Computed values

crystal & case & functional & remark & highest H vibrational frequency in the harmonic approximation [cm-1] & Bader charge of the hydrogen atom [e] \\
\hline
low-density a-InGaZnO$_{4}$ (4.75 g/cm³) with interstitial H & q = -1, H–Ga = 1.56 and 2.00 Å, nearest O at 2.25 Å from H & DFT (r2SCAN) & a learned potential made the glass; this method's wavenumbers just missed their lab check & 1929 & -0.42 \\